r2SCAN+SOC predicts that hexagonal MgLaCu2(10-10) (P63/mmc, no. 194) (d_slab = 11.9 Å) has a density of states N(E) averaged over approximately E_F ± 0.2 eV of 0.816 states/eV per atom.
HISS+SOC gives rhombohedral Rh3Ga2Al2(0001) (R-3m, no. 166) (d_slab = 13.5 Å) a density of states N(E) averaged over approximately E_F ± 0.2 eV of 0.402 states/eV per atom.
DFT (PBEsol) gives tetragonal SrNiGe3(100) (I4mm, no. 107) (d_slab = 8.7 Å) (remark: doubtful) a density of states N(E) averaged over approximately E_F ± 0.2 eV of 0.429 states/eV per atom.
DFT (r2SCAN) gives the (11-20) surface of ZrNiCuAl (P-6m2) (8.3 Å film) a density of states N(E) averaged over approximately E_F ± 0.2 eV of 0.761 states/eV per atom.
DFT (PBEsol) predicts that tetragonal MgNbPt2 (P4/mmm, no. 123) has a density of states N(E) averaged over approximately E_F ± 0.2 eV of 0.386 states/eV per atom, an isotropic shear modulus μ (Hill approximation) of 96.71 GPa, a Hill Young's modulus E_H of 245.3 GPa, an elastic stiffness c11 of 340.9 GPa, an elastic stiffness c12 of 73.11 GPa and an elastic stiffness c13 of 129.6 GPa.
HSE03 gives a (010)-oriented slab of Ta2NbP (~14 Å thick, indexed on the ordered crystal's axes, outermost Nb replaced by Mo) a density of states N(E) averaged over approximately E_F ± 0.2 eV of 0.507 states/eV per atom.
HSE12s predicts that monoclinic NiAu2Sn4(001) (C2/m, no. 12) (d_slab = 11.5 Å) has a density of states N(E) averaged over approximately E_F ± 0.2 eV of 0.356 states/eV per atom.
hybrid DFT (HSE06) predicts that the (110) surface of MgGa2 (I4/mmm) (6.4 Å film) (remark: doubtful) has a density of states N(E) averaged over approximately E_F ± 0.2 eV of 0.324 states/eV per atom.